| formula | symmetry | system | method | result | observed |
|---|---|---|---|---|---|
| Al1 O4 P1 | I4/m | - | r2SCAN+rVV10 | calculated density 1.77 g/cm3; energy relative to competing phases 44 meV atom⁻¹; cohesive energy per atom 5.96 eV atom⁻¹ | Al1 O4 P1 (phase not stated): density 2.59 g/cm³ (298 K, hexagonal) |
| Cr1 K2 Se3 | C2/c | - | r2SCAN+rVV10 | calculated density 3.60 g/cm3; energy relative to competing phases 88 meV atom⁻¹; cohesive energy per atom 3.32 eV atom⁻¹ | - |
| Bi1 Fe1 Mo1 O7 Sb1 | Cc | - | r2SCAN+rVV10 | calculated density 6.80 g/cm3; energy relative to competing phases 62 meV atom⁻¹; cohesive energy per atom 4.96 eV atom⁻¹ | - |
| Cr1 S1 Se3 Ti1 Zn1 | Cmcm | - | r2SCAN+rVV10 | calculated density 5.10 g/cm3; energy relative to competing phases 19 meV atom⁻¹; cohesive energy per atom 4.17 eV atom⁻¹ | - |
| Cd3 Co2 Li1 S13 Tl1 Zn7 | Cm | - | r2SCAN | calculated density 4.56 g/cm3; cohesive energy per atom 3.23 eV atom⁻¹ | - |
| Al1 Ba1 O4 | C222$_1$ | - | r2SCAN | calculated density 4.42 g/cm3; energy relative to competing phases 133 meV atom⁻¹; cohesive energy per atom 5.17 eV atom⁻¹ | - |
| Ga2 Hf1 O3 | I4/mmm | - | r2SCAN | calculated density 8.29 g/cm3; energy relative to competing phases 306 meV atom⁻¹; cohesive energy per atom 5.61 eV atom⁻¹; density of states at the Fermi energy 0.11 per eV per atom | - |
| MnZrO3 | P63cm | - | r2SCAN+U | calculated density 5.28 g/cm3; energy relative to competing phases 10 meV atom⁻¹ | - |
| Mg1 Se1 | Fddd | no spin | r2SCAN | calculated density 2.65 g/cm3; cohesive energy per atom 3.45 eV atom⁻¹ | Mg1 Se1 (phase not stated): density 4.21 g/cm³, cohesive energy 662 kJ/mol (heats of formation) |
| Al1 N4 Y3 | Pmn2$_1$ | - | r2SCAN | calculated density 5.29 g/cm3; energy relative to competing phases 80 meV atom⁻¹; cohesive energy per atom 6.19 eV atom⁻¹ | - |
| Ga1 Mo3 O6 | Ia$\bar{3}$ | - | r2SCAN+U | calculated density 6.40 g/cm3; energy relative to competing phases 113 meV atom⁻¹ | - |
| Ge2 N4 Zr1 | Pnma | - | r2SCAN | calculated density 5.23 g/cm3; energy relative to competing phases 30 meV atom⁻¹; cohesive energy per atom 5.34 eV atom⁻¹ | - |
| O3 Sn1 Zr1 | Pca2$_1$ | - | r2SCAN+rVV10 | calculated density 5.67 g/cm3; cohesive energy per atom 6.40 eV atom⁻¹ | - |
| Zr6Ta2NbC2N7 | R3m | - | r2SCAN | calculated density 8.88 g/cm3; energy relative to competing phases 32 meV atom⁻¹; cohesive energy per atom 7.42 eV atom⁻¹; density of states at the Fermi energy 0.20 per eV per atom | - |
| C1 O5 Zn3 | P2$_1$ | - | r2SCAN+rVV10 | calculated density 5.19 g/cm3; energy relative to competing phases 54 meV atom⁻¹; cohesive energy per atom 4.59 eV atom⁻¹ | - |
| Mg1 Se3 Zr1 | R$\bar{3}$ | - | r2SCAN+rVV10 | calculated density 4.88 g/cm3; energy relative to competing phases 57 meV atom⁻¹; cohesive energy per atom 4.65 eV atom⁻¹ | - |
| Mo2 Na1 O15 P3 Rh1 Tl1 | P1 | - | r2SCAN+U | calculated density 4.76 g/cm3; energy relative to competing phases 63 meV atom⁻¹ | - |
| Ba3 Bi1 O4 Sn1 | C2/m | - | r2SCAN | calculated density 7.01 g/cm3; energy relative to competing phases 160 meV atom⁻¹; cohesive energy per atom 4.69 eV atom⁻¹; density of states at the Fermi energy 0.18 per eV per atom | - |
| Ge1 Pt1 Y1 | I4$_1$md | - | r2SCAN | calculated density 9.46 g/cm3; energy relative to competing phases 75 meV atom⁻¹; cohesive energy per atom 5.72 eV atom⁻¹; density of states at the Fermi energy 0.49 per eV per atom | - |
| Mo1 N2 Zn1 | R3m | - | r2SCAN | calculated density 7.53 g/cm3; cohesive energy per atom 4.60 eV atom⁻¹ | - |
| Mg3 Sb4 Sc1 Ti1 | P3m1 | - | r2SCAN+rVV10 | calculated density 4.89 g/cm3; energy relative to competing phases 59 meV atom⁻¹; cohesive energy per atom 3.46 eV atom⁻¹; density of states at the Fermi energy 0.17 per eV per atom | - |
| Sr2Y2Al3TaO12 | Pc | - | r2SCAN | calculated density 6.06 g/cm3; cohesive energy per atom 6.66 eV atom⁻¹ | - |
| As2 S5 Si1 | P$\bar{4}$2$_1$m | - | r2SCAN+rVV10 | calculated density 2.61 g/cm3; energy relative to competing phases 44 meV atom⁻¹; cohesive energy per atom 3.64 eV atom⁻¹ | - |
| CrHf2N2 | I4/mmm | - | r2SCAN | calculated density 11.88 g/cm3; cohesive energy per atom 6.63 eV atom⁻¹; density of states at the Fermi energy 0.232 per eV per atom | - |